Compound, Symmetry, System, Functional, Remark, Result, observed
LuPtNiSi2, I4mm, -, PBE, -, N(E) within ~0.2 eV of E_F 0.415 states/eV per atom, -
La2GeBr2, R-3m, -, rev-vdW-DF2, without LO-TO splitting, highest optical phonon frequency at Γ 183 cm⁻¹, -
PtOTe, P3m1, -, PBEsol, -, volume per atom 16 A^3/atom, -
PtCdGa4Bi4, C222, at a pressure of 4.5 GPa, PBE, -, N(E) within ~0.2 eV of E_F 0.450 states/eV per atom, -
LaVO3, Pm-3m, -, PBEsol, -, net magnetic moment μ 0.1 μ_B/atom, -
GaBP2, P-4m2, -1% biaxial strain in the (001) plane, GW (G0W0@PBE), -, calculated lowest direct bandgap 1.529 eV, -
LaAlO3 (lanthanum aluminum oxide), I4/mcm, +2% uniaxial deformation along [001], TPSS, -, calculated lowest direct bandgap 3.475 eV, "unstrained LaAlO3 (perovskite, R-3c): band gap = 5.6 eV"
WVSe4, P-6m2, -, optB86b-vdW, -, net magnetic moment μ 0.1 μ_B/atom, -